Computed values

Zn₀.₆₇Mg₀.₃₃O (wurtzite), Sc content 4.17% of cation sites, compensating cation vacancies 2.08% of cation sites (zero stress, one Zn₂₉Mg₁₆Sc₂O₄₈ special quasirandom structure (SQS), single-domain) was studied in DFT (LDA) (remark: the same calculation in r2SCAN+rVV10 missed its lab check), where its piezo coefficient d31 equals -9.5 pm/V and its piezo coefficient d15 equals -10.1 pm/V.

wurtzite GaN co-doped with Ca (33.3% of cation sites) and Nb (16.7% of cation sites) (zero stress, one Ga₂₄Ca₁₆Nb₈N₄₈ special quasirandom structure (SQS), single-domain) was studied in DFT (r2SCAN) (remark: the same calculation in r2SCAN+rVV10 missed its lab check; uncertain, as one strain is very soft), where its piezo coefficient d31 equals -5.4 pm/V and its piezo coefficient d15 equals -4.3 pm/V.

Within DFT (r2SCAN), Sc-doped wurtzite AlN with Sc on 50% of cation sites, confined to alternate (0001) planes (fully relaxed Al₂₄Sc₂₄N₄₈ supercell, single-domain) is found to have a piezo coefficient d31 of -7.3 pm/V and a piezo coefficient d15 of -4.0 pm/V.

the polar Pca2₁ phase of Hf₀.₅Zr₀.₅O₂ with 12.5 cat.% Dy and compensating vacancies on 3.12% of O sites (σ = 0, Hf₁₄Zr₁₄Dy₄O₆₂ SQS (one configuration), monodomain, direction 1 = longest axis, direction 3 = +P defined from the fluorite structure) was studied in hybrid DFT (HSE06) (remark: not checked against measurements), where its piezo coefficient d31 equals 1.1 pm/V, its piezo coefficient d32 equals -2.9 pm/V, its piezo coefficient d15 equals 3.0 pm/V and its piezo coefficient d24 equals 8.7 pm/V.